According to r²SCAN, tetragonal Tl2HSBr (space group P4mm) has a ΔEf of -0.59 eV per atom.
According to LDA, Au2CaGeSe2Te2 (space group C2) (remark: doubtful: it includes the strain energy of another functional's geometry) has a ΔEf of -0.41 eV per atom.
According to r²SCAN, hexagonal InV3C2 (space group P63/mmc) has a ΔEf of -0.54 eV per atom.
According to LDA, orthorhombic PtNb (space group Pmma) has a ΔEf of -0.69 eV per atom.
At the RPA@r2SCAN level, orthorhombic HfSc2N3 (space group Immm) shows a ΔEf of -2.05 eV per atom.
According to HSE06, Cu3Au-type Ir3V (remark: doubtful: it includes the strain energy of another functional's geometry) has a ΔEf of -0.59 eV per atom.
According to HSE06, orthorhombic Al2Mn2SiGe (space group Imma) (remark: doubtful) has a ΔEf of -0.09 eV per atom.
At the RPA@r2SCAN level, orthorhombic VMo2TiSi4 (space group Pmm2) shows a ΔEf of -0.27 eV per atom.
According to HSE06, Mo4Al3 (space group I4/mmm) (remark: doubtful: it includes the strain energy of another functional's geometry) has a ΔEf of -0.23 eV per atom.
At the HSE06 level, HfNbSi4C6 (space group Cm) shows a ΔEf of 0.00 eV per atom.
At the r2SCAN+rVV10 level, trigonal Zr3S4Te2 (space group P-3m1) shows a ΔEf of -1.59 eV per atom.
At the SOGGA level, tetragonal NiRhCaSi2 (space group I-4m2) shows a ΔEf of -0.83 eV per atom.
According to r2SCAN+D3(BJ)-ATM, monoclinic Cs2SiS3 (space group C2/m) (remark: doubtful: it includes the strain energy of another functional's geometry) has a ΔEf of -1.41 eV per atom.
At the LDA level, trigonal W2HfO8 (space group P-3m1) (remark: doubtful: it relaxed to a cell whose proportions differ from the given one's by over 8%) shows a ΔEf of -2.74 eV per atom.
At the SCAN level, Cs2AgCl7 (space group I4/mmm) (remark: doubtful: it includes the strain energy of another functional's geometry) shows a ΔEf of -1.18 eV per atom.
At the BLYP level, BaPb2S3 (space group Immm) shows a ΔEf of -1.32 eV per atom.